DFT results

V10Si6C (space group P-31m), Ta_V (site 3 of 3), 1 in 20 / vdW-DF2 (remark: doubtful: it includes the strain energy of another functional's geometry) / energy of substitution: -0.11 eV
K5AuO2Te (space group P4/mmm) / HSE06 hybrid DFT / elastic stiffness c44: 8.01 GPa / Poisson's ratio ν_H in the Hill approximation: 0.295 / polycrystalline longitudinal elastic wave velocity v_l: 3.397 km/s / S-wave velocity of the polycrystalline material: 1.833 km/s / Debye temperature from elastic constants: 195.9 K
arsenic pentaselenide (space group Fdd2), Sb_Se (next to 1 As and 1 Se), 1 in 20 / M08-SO / computed HOMO-LUMO gap: 3.006 eV
Pb3S2Se (space group Immm), (100) surface, 4.2 Å film / HSE06 hybrid DFT / computed band gap: 2.30 eV
Cs2PbCrCl6 (space group I4/m), Sn_Pb, 1 in 4 / PBEsol+DMFT / long-time d-shell moment in the paramagnet (maximum over sites): 3.866 μB / largest instantaneous d-shell magnetic moment: 3.927 μB
Cr3GaC (space group Cmcm), neutral N interstitial, 30-atom cell / GGA-PBEsol (remark: doubtful) / total magnetic moment per cell: 0.034 μB / max. atomic spin moment m_s: 0.091 μB
BeSnSb2, (110) film, about 11 Å thick (on the ordered crystal's own axes), with As for the outermost Sb / optB86b-vdW / VBM depth below vacuum: 4.81 eV
Ti3GeO8 (space group P2), neutral V_Ti (site 1 of 3), 24-atom cell, from the pure elements / rMS-RPBEl (remark: doubtful: it includes the strain energy of another functional's geometry) / formation enthalpy: 14.61 eV